r2SCAN run on monoclinic HfO2, chromium replacing hafnium, ground-state structure at each charge state q (remark: the supercell may bias an open shell's anisotropy; not checked against measurements) finished: slope of defect formation energy vs. (001) biaxial tensile strain, charge state -2, Fermi level at VBM = -138 meV/%, strain derivative of the defect formation energy under uniaxial tension along [100], charge state -2, Fermi level at the VBM = -86 meV/%
HSEsol run on InGaZnO4 (P2/m), Zn on In's site, with its cations ordered, in its lowest form at each charge (remark: the supercell may bias an open shell's anisotropy; not checked against measurements) finished: slope of defect formation energy vs. (001) biaxial tensile strain, charge state +1, Fermi level at VBM = 89 meV/%, strain derivative of the defect formation energy under uniaxial tension along [100], charge state +1, Fermi level at the VBM = 39 meV/%
r2SCAN run on α-Al2O3 (R-3c, #167), complex formed by carbon replacing aluminum and carbon replacing aluminum, ground-state structure at each charge state q (remark: the supercell may bias an open shell's anisotropy; not checked against measurements) finished: slope of defect formation energy vs. (001) biaxial tensile strain, charge state +4, Fermi level at VBM = 346 meV/%, lowest slope of formation energy vs. tensile strain among defect orientations, uniaxial stress along [100], charge +4, Fermi level at the valence band maximum = 100 meV/%, max. dE_f/dε over orientations (uniaxial stress ∥ [100], tensile ε > 0, q = +4, EF = E_VBM) = 144 meV/%